According to r2SCAN meta-GGA, the (01-12) surface of C3MgZr4 (space group R-3m) (Zr-terminated, with C, Zr and MgC beneath) has a tensile surface stress averaged over directions of 1.0 N/m.